CuBiO₃, (001)-oriented film, ~13 Å thick, indexed on the ordered crystal's axes, outermost Bi replaced by P by HSEsol+SOC => electron affinity 6.6 eV
monoclinic Sc₆AlN₇ (100) [C2/m, No. 12], thickness t = 9.8 Å by r2SCAN+D3(BJ) => electron affinity 2.6 eV
monoclinic FrSeO₂F (010) [P2₁/m, No. 11], thickness t = 13.2 Å by BEEF-vdW => electron affinity 2.9 eV
monoclinic ordered PbS₀.₂Te₀.₈ (010) [C2/m, No. 12], thickness t = 9.0 Å by BEEF-vdW => electron affinity 3.9 eV